Q: What does r2SCAN+rVV10 give for a shorted capacitor of tetragonal (P4mm) PbTiO3 (001) between Co-ended CoAl(001) electrodes (17 cation planes thick, ending in TiO2, CsCl-type CoAl strained to fit the film, abrupt single-domain model) (remark: not checked against measurements; carriers spilled into the film in r2SCAN+rVV10, so barriers and fields reflect a pinned band edge, not the interface)?
A: The out-of-plane electric field in the film (negative when opposite to the polarization) is -3.8 MV/cm.

Task: estimate the rev-vdW-DF2 result for AlI4 adsorbed on Al/Sc-terminated Al3Sc(111) (remark: this method missed its lab check; some starts fell apart, so it may be short-lived).
Answer: formation energy w.r.t. Al(s) + HI(g) + H₂(g) -6.13 eV

Q: What does rev-vdW-DF2 give for CCHCO* dissociation into CHC* and CO* on Rh(211)?
A: The stretched C–C distance of the dissociating bond in the transition state is 1.75 angstrom, the magnitude of the TS imaginary frequency with the slab atoms held fixed is 441 cm^-1, the net Bader charge of the adsorbate at the transition state is -0.54 e and the zero-point vibrational energy correction to the forward reaction barrier is -0.06 eV.

Q: What does ωB97M-V//ωB97X-D3(BJ) give for the gas-phase dissociative electron attachment e⁻ + FeCp(CO) → Fe(CO)⁻ + Cp (remark: not checked against measurements; spin-contaminated)?
A: The thermochemical onset at 0 K is 3.15 eV.

Task: estimate the r2SCAN-D4//ωB97X-D3(BJ) result for the splitting of a free SiCl(SH) molecule into neutral Si(SH) and Cl fragments (remark: not checked against measurements).
Answer: ΔE_diss(0 K) 4.30 eV

Task: estimate the r2SCAN result for a Zn atom (bonded to 4 O; 3.71 Å from the defect) at an O vacancy holding one H (charge +1; as H on metal; the missing O was bonded to 2 In and 2 Zn; nearest metals In at 2.0 Å, Zn at 2.2 Å, Zn at 2.2 Å, In at 2.6 Å and Zn at 3.2 Å) in non-crystalline InGaZnO₄ (remark: not checked against measurements; a learned potential made the glass; without the cell's charged background, about 0.2 eV higher per unit of positive charge; with the core hole its sign may differ).
Answer: Zn 1s binding energy shift in the initial-state approximation, relative to the Zn mean in the pristine film -0.15 eV and Zn 1s BE shift (initial state only, same atom, defective minus pristine) 0.14 eV

Task: estimate the r2SCAN+rVV10 result for ZnMe2 adsorbed on bare W(110) (coverage 0.88 per nm², intact) (remark: this method missed its lab check; at best metastable, as a reacted form is lower in r2SCAN+rVV10).
Answer: ΔE_ads (negative means binding) -1.74 eV

Q: What does r2SCAN with HSE06 band edges give for a Sn dopant on an Al site in Al₇BN₈ in Cm, monoclinic (an ordered alloy, on the 4b site with 4 N neighbours at a mean 1.90 Å, with the pure elements as reservoirs) (remark: not checked against measurements)?
A: The formation energy ΔE_f with the Fermi level at the center of the bandgap is 4.11 eV and the ground-state defect charge for E_F − E_V = E_g/2 is 1 e.

Task: estimate the DD-PBE0 result for substitutional N on the O site in amorphous In-Zn-O (In:Zn = 2:1) (remark: a learned potential made the glass; not checked against measurements, and a related check on crystals missed; a single hole may be bound too weakly).
Answer: standard deviation of the (+1/0) charge transition level over sites 0.47 eV, standard deviation of the (0/-1) charge transition level over sites 0.29 eV, RMS deviation of E(+1/0) − E_V from its site average 0.45 eV and RMS deviation of E(0/-1) − E_V from its site average 0.29 eV

Task: estimate the B2GP-PLYP-D3(BJ)//ωB97X-D3(BJ) result for the gas-phase dissociative ionization e⁻ + CBrI2 → CI2⁺ + Br + 2 e⁻ (remark: not checked against measurements).
Answer: thermochemical onset at 0 K 10.52 eV

Q: What does r2SCAN+rVV10 give for a Hf atom (in C6H17HfN2Se; bonded to 2 N and Se, and to 2 O of the surface) of the adsorbed product of the step O-Hf(NEtMe)3* + H2Se → O-Hf(NEtMe)2(SeH)* + HNEtMe (earlier: Hf(NEtMe)4 binds at O-H and loses NEtMe as HNEtMe) on (101) surface of α-cristobalite SiO₂ with a single-silanol density of 4.9 nm⁻² (coverage 0.61 per nm²) (remark: the product may have lower forms)?
A: The shortest Hf–N bond length is 2.01 angstrom, the Hf-N bond length (max) is 2.02 angstrom, the internuclear distance of the hafnium-selenium bond is 2.64 angstrom, the shortest Hf–O bond length to the surface is 1.98 angstrom, the Hf-O bond length to surface (max) is 2.48 angstrom and the height relative to the topmost heavy atom of the surface before adsorption is 1.4 angstrom.

Task: estimate the harmonic transition-state theory on r2SCAN+rVV10//rev-vdW-DF2 result for the fragmentation of surface-bound Mo(NH)(CO)₃ into surface-bound Mo(CO)₃ and NH on the (001) face of beta-Mo₂N terminated by molybdenum and nitrogen (remark: the same calculation in rev-vdW-DF2 missed its lab check on barriers).
Answer: log10 of the forward rate constant in s⁻¹ at 200 °C 6.1, log10 of the forward rate constant in s⁻¹ at 300 °C 7.4, log10 of the forward rate constant in s⁻¹ at 400 °C 8.2 and log10 of the site-normalized backward rate constant in s⁻¹ at unit coverages, 300 °C 9.1

Task: estimate the transition-state theory on PBE0-D3(BJ) result for the gas-phase reaction Mg(tBu)2 → MgH(tBu) + Me2C=CH2 (remark: not checked against measurements).
Answer: log10(k∞/s⁻¹) at 200 °C -0.2, log10(k∞/s⁻¹) at 300 °C 2.3 and log10(k∞/s⁻¹) at 400 °C 4.1

Q: What does ωB97X-D3(BJ) give for the product complex in the Nb(SiH₃)I₄ + SiH₃I silylation channel of the gas-phase NbI₅ + Si₂H₆ reaction (singlet)?
A: The r(Nb–I) of the scissile bond is 4.04 angstrom, the Mayer bond index of the Nb-I bond that the reaction cleaves is 0.06, the interatomic distance for the Si–Si bond that undergoes cleavage is 4.33 angstrom, the Mayer bond order of the Si-Si bond cleaved in the reaction is 0.00, the niobium–silicon distance for the bond that the reaction forms is 2.45 angstrom and the Mayer bond order of the Nb–Si bond formed in the reaction is 1.03.

Task: estimate the r2SCAN+rVV10 result for tetragonal (P42/nmc) ZrO2 with Lu on 18.8% of the cation sites and compensating vacancies on 4.69% of the O sites (stress-free, one quasi-random Zr26Lu6O61 cell) (remark: not checked against measurements; nearer to cubic than to tetragonal).
Answer: isotropic aggregate bulk modulus, (K_V + K_R)/2 151 GPa and Hill-averaged shear modulus 61 GPa

Q: What does HSE06 give for Bi_ad on free-standing ML 2H-MoS₂ (remark: the carrier is lower when delocalised; such values missed their lab check)?
A: The acceptor ionization energy (0/1-) is 2.70 eV, the (0/1-) defect level below the bottom of the conduction band is -0.48 eV and the CTL (0/-1) w.r.t. vacuum is -3.68 eV.

Task: estimate the rev-vdW-DF2 result for W((CH3)3CN)(N(CH3)2) adsorbed on Si-terminated tetragonal WSi2(112).
Answer: shortest adsorbate-to-substrate W–Si bond distance 2.51 angstrom, shortest tungsten-tungsten bond from adsorbate to surface 3.31 angstrom, shortest adsorbate-to-substrate N–Si bond distance 1.85 angstrom, C–C bond length in the adsorbate 1.54 angstrom, longest tungsten-nitrogen bond length in the adsorbate 2.27 angstrom and longest carbon-nitrogen bond length in the adsorbate 1.49 angstrom

Task: estimate the LAK ΔSCF on r2SCAN geometries result for the O atom (of those within 4 Å) whose 1s level changes most at an O vacancy (charge +2) in a-GaZnO (Ga:Zn = 1:2) (remark: not checked against measurements; a learned potential made the glass; most sites include a lasting rearrangement of the glass).
Answer: 1σ scatter in ΔE_B(O 1s) over 7 sites 0.43 eV

Q: What does ωB97X-D3(BJ) give for the vapor-phase addition reaction between Nb((CH₃)₃CN)(N(CH₃)₂)3 and NH₃ that yields Nb((CH₃)₃CNH)(N(CH₃)₂)3(NH₂)?
A: The H···N distance for the cleaved bond in the product is 2.46 angstrom, the H–N Mayer bond order in the product (broken bond) is 0.00, the r_Nb–N (new bond, product geometry) is 2.01 angstrom, the Nb-N Mayer BO (bond formed, product) is 1.17, the r_H–N (new bond, product geometry) is 1.01 angstrom and the H-N Mayer BO (bond formed, product) is 0.94.

Task: estimate the HSE06 result for an O atom (bonded to 1 H at 0.97 Å and 2 Si at 1.75 to 1.86 Å; bonded to the added H; 1.0 Å into the amorphous SiO2 from the interface) at interstitial H (charge +1; 1.2 Å into the amorphous SiO2 from the interface) in a stack of SiO2 on Si(111) (remark: one small model of the interface; a lower structure may be missing).
Answer: net charge on O from ground-state IAO population analysis -0.74 e

Q: What does RPBE//rev-vdW-DF2 give for CoCp adsorbed on Si-terminated CoSi2(111) (remark: the same calculation in rev-vdW-DF2 missed its lab check)?
A: The formation energy w.r.t. Co(s) + CH₄(g) + H₂(g) is 5.32 eV.

Task: estimate the r2SCAN+rVV10 result for an isolated Ru adatom on Ru(0001) with in-surface Zn at a concentration of 1/4 ML (remark: this method missed its lab check on metal adatoms; the slab's magnetism may be an artefact; the added element's arrangement is assumed).
Answer: energy change on adsorbing an isolated atom on the surface (negative if bound) -5.350 eV

Task: estimate the transition-state theory on ωB97M-V//r2SCAN+rVV10 result for the reaction BCl3(g) + H* → BCl2* + HCl(g) (exchange with a surface group; the two bonds swap partners) at a surface Ge atom next to Ge on Si(001)-(2×1)-H surface (2.36 nm² cell) (remark: not checked against measurements).
Answer: log10[k(800 °C)/s⁻¹], starting from the adsorbed state 4.9

Q: What does B2GP-PLYP-D3(BJ)//ωB97X-D3(BJ) give for the gas-phase dissociative ionization e⁻ + InMe2Cl → InMeCl + CH3⁺ + 2 e⁻ (remark: not checked against measurements)?
A: The thermochemical onset at 0 K is 12.36 eV.